Computed values

| crystal | symmetry | method | shear modulus [GPa] | elastic modulus (E) [GPa] | experimental value |
|---|---|---|---|---|---|
| Y10Sn3Te3 | P-62m | r²SCAN | 39 | 97 | - |
| T′-La2CuO4 | - | r²SCAN+rVV10 | 67 | 174 | La2CuO4 (Cmce): shear modulus = 62.92 GPa (ceramic, corrected to zero porosity), Young's modulus = 161.1 GPa (ceramic, corrected to zero porosity) |
| NbAl31Sb8As24 | R3m | r²SCAN+rVV10 | 39 | 98 | - |
| AgVI3 | C2/m | r²SCAN+U+rVV10 | 8 | 22 | - |
| Ti3Nb13 | Amm2 | r²SCAN | 24 | 67 | - |
| KI | Fm-3m | r²SCAN | 7 | 17 | shear modulus = 5.8 GPa (polycrystal, 298 K), Young's modulus = 15 GPa (polycrystal, 298 K) |
| Zr7Ta8VC16 | P-1 | r²SCAN | 205 | 494 | - |
| CuScS2 | Pnma | r²SCAN | 44 | 111 | - |
| Dy2Rh3Si5 | C2/c | r²SCAN | 74 | 193 | - |
| Ni4GeSi3 | P21/m | r²SCAN | 85 | 220 | - |
| MnP-type NiGe | - | r²SCAN | 71 | 184 | - |
| RhInSb | F-43m | r²SCAN | 29 | 80 | - |